| crystal | symmetry | case | functional | remark | result |
|---|---|---|---|---|---|
| cubic cobalt disilicide | Fm-3m, cubic | C atoms randomly occupying interstitial sites, 12.1 per 100 host sites, initial site from a DFT search | PBEsol | the interstitials may not be on their most stable site; the lattice partly rebuilt itself on relaxing; some light atoms bonded to each other; not fully relaxed | shortest distance from C to the nearest C 1.45 Å; shortest distance from C to the nearest Co 1.73 Å; shortest distance from C to the nearest Si 1.75 Å; shortest distance from Co to the nearest Co 2.71 Å; shortest distance from Co to the nearest Si 2.12 Å; shortest distance from Si to the nearest Si 2.34 Å |
| cubic molybdenum | Im-3m, cubic | C atoms randomly occupying interstitial sites, N_defects/N_sites = 12.0/100 | PBEsol | - | shortest distance from C to the nearest C 2.76 Å; shortest distance from C to the nearest Mo 1.94 Å; shortest distance from Mo to the nearest Mo 2.48 Å |
| non-crystalline Ru45Ta30C25 | - | melt-and-quench method | PBEsol | a learned potential made the glass | shortest distance from C to the nearest C 2.58 Å; shortest distance from C to the nearest Ta 2.03 Å; shortest distance from C to the nearest Ru 1.94 Å; shortest distance from Ta to the nearest Ta 2.71 Å; shortest distance from Ta to the nearest Ru 2.44 Å; shortest distance from Ru to the nearest Ru 2.40 Å |
| cubic tantalum monocarbide | Fm-3m, cubic | vacancies created by randomly removing C atoms, C-site fraction 6%, overall site fraction 2.9/100 | PBEsol | - | shortest distance from C to the nearest C 3.09 Å; shortest distance from C to the nearest Ta 2.12 Å; shortest distance from Ta to the nearest Ta 3.04 Å |
| orthorhombic nickel monosilicide | Pnma, orthorhombic | random substitution of silicon by carbon, Si-site fraction 12%, overall site fraction 6.2/100 | PBEsol | - | shortest distance from C to the nearest C 2.85 Å; shortest distance from C to the nearest Si 2.16 Å; shortest distance from C to the nearest Ni 1.86 Å; shortest distance from Si to the nearest Si 2.49 Å; shortest distance from Si to the nearest Ni 2.18 Å; shortest distance from Ni to the nearest Ni 2.34 Å |
| non-crystalline Ir80C20 | - | melt-and-quench method | PBEsol | some light atoms bonded to each other; not fully relaxed; a learned potential made the glass | shortest distance from C to the nearest C 1.42 Å; shortest distance from C to the nearest Ir 1.92 Å; shortest distance from Ir to the nearest Ir 2.46 Å |
| cubic titanium monocarbide | Fm-3m, cubic | vacancies created by randomly removing C atoms, C-site fraction 12%, overall site fraction 5.8/100 | PBEsol | - | shortest distance from C to the nearest C 2.96 Å; shortest distance from C to the nearest Ti 2.01 Å; shortest distance from Ti to the nearest Ti 2.87 Å |
| cubic tantalum metal | Im-3m, cubic | C atoms randomly occupying interstitial sites, N_defects/N_sites = 6.0/100 | PBEsol | - | shortest distance from C to the nearest C 2.97 Å; shortest distance from C to the nearest Ta 1.96 Å; shortest distance from Ta to the nearest Ta 2.57 Å |